First-principles data

TiN(111) fully covered by NH groups sitting where the next N atoms would be, reaction N-H* + MoF6 → N-MoF5* + HF, A = 0.93 nm² per cell / r2SCAN+rVV10 / dTS(H–F) of the bond formed in the reaction: 1.09 Å / dTS(Mo–N) of the bond formed in the reaction: 2.34 Å / dTS(N–H) of the bond cleaved in the reaction: 1.42 Å / lower bound on the imaginary frequency along the reaction coordinate at the transition state: 537 cm^-1